Nb7Ir in I4/mmm, No. 139; PET-OMat-S (machine-learned potential); VRH shear modulus G 51.00 GPa; E_Hill 140.8 GPa; elastic constant C11 259.9 GPa; elastic constant C12 188.0 GPa; elastic constant C13 142.7 GPa; elastic constant C33 295.6 GPa
CsAgTe in P63/mmc, No. 194; SevenNet-0 (machine-learned potential); VRH shear modulus G 8.11 GPa; E_Hill 20.96 GPa; elastic constant C11 47.13 GPa; elastic constant C12 26.71 GPa; elastic constant C13 4.76 GPa; elastic constant C33 16.37 GPa
MgCdPb2P4 in I-4; GGA-PBEsol; VRH shear modulus G 23.18 GPa; E_Hill 60.95 GPa; elastic constant C11 73.25 GPa; elastic constant C12 45.78 GPa; elastic constant C13 44.95 GPa; elastic constant C33 75.06 GPa
Ti2BP in P63/mmc, No. 194; PET-OMAD-S (machine-learned potential); VRH shear modulus G 103.4 GPa; E_Hill 255.2 GPa; elastic constant C11 249.6 GPa; elastic constant C12 93.99 GPa; elastic constant C13 112.7 GPa; elastic constant C33 313.5 GPa
La3P2O in Immm; MACE-MPA-0 (machine-learned potential); VRH shear modulus G 44.55 GPa; E_Hill 113.0 GPa; ν_H 0.268; polycrystalline P-wave velocity 4.952 km s⁻¹; aggregate shear-wave velocity V_S 2.788 km s⁻¹; Debye temperature from elastic constants 320.7 K
MoPd3 in Pmm2; PET-OMAD-S (machine-learned potential); VRH shear modulus G 78.01 GPa; E_Hill 209.6 GPa; ν_H 0.344; polycrystalline P-wave velocity 5.260 km s⁻¹; aggregate shear-wave velocity V_S 2.567 km s⁻¹; Debye temperature from elastic constants 351.6 K
MnCuPt8 in P4/m, No. 83; MACE-MPA-0 (machine-learned potential) (remark: not the ground state); VRH shear modulus G 65.95 GPa; E_Hill 180.0 GPa; frequency of the highest optical mode at Γ in the computed cell 186.4 1/cm; energy relative to the composition-weighted average of CuPt4 and MnPt4 in their I4/m forms 4.839 meV/atom; ν_H 0.365; polycrystalline P-wave velocity 4.104 km s⁻¹
CsBiTe2 in R-3m, No. 166; PET-OMAD-S (machine-learned potential); VRH shear modulus G 11.74 GPa; E_Hill 30.07 GPa; elastic constant C11 36.73 GPa; elastic constant C12 9.68 GPa; elastic constant C13 18.81 GPa; elastic constant C33 41.00 GPa